crystal; symmetry; theory; density of states within about 0.4 eV of the Fermi level [states/eV per atom]; spin polarisation near the Fermi level [%]; shear modulus (Hill average) [GPa]; Young's modulus (Hill average) [GPa]; highest zone-centre vibration of the computed cell [cm⁻¹]; largest spin moment on one atom [μB]
HfTiZr4Ga4; P4/m, No. 83; HSE06; 0.484; -7.26; 78.29; 193.2; 268.7; 1.483